{"formula": "double perovskite Ba2MgUO6", "xc": "HSE06", "calculated electronic band gap [eV]": 3.94}
{"formula": "Rb3YF6", "sg": "Fm-3m", "xc": "HSE06", "calculated electronic band gap [eV]": 7.87}